DFT results

Sc2GaN3 (Pmmm), on the lattice of Sc2InN3 by PBEsol+SOC => calculated Eg 0.53 eV